Interstitial H in LaInGeS4 in P21 (in the growth that favours it most) was studied in r2SCAN+rVV10 with HSE06 band edges, where its formation energy at the VBM for charge state +1 equals 0.29 eV, its formation energy at the VBM for charge state 0 equals 1.93 eV and its formation energy at the VBM for charge state -1 equals 2.84 eV.
A nitrogen dopant on a selenium site in Ag2CdGeTe2Se2 in C2 (in the growth that favours it most) was studied in r2SCAN+rVV10 with HSE06 band edges, where its formation energy at the VBM for charge state 0 equals 3.25 eV and its formation energy at the VBM for charge state -1 equals 3.35 eV.